First-principles data

Calculations on BaNiGa2 (11-20) (R-3m) (8.3 Å thin film) with r²SCAN+SOC yield a work function of 2.98 eV.